compound & space group & functional & lattice constant a [Å] & lattice constant c [Å] & density [g/cm³] & mean distance to the nearest neighbour [Å] & shortest distance from Mo to its first shell of neighbours [Å] & longest distance from Mo to its first shell of neighbours [Å] \\
\hline
hexagonal Mo3VN4 & P-6m2 & r2SCAN & 2.812 & 11.23 & 8.528 & 2.115 & 2.121 & 2.223 \\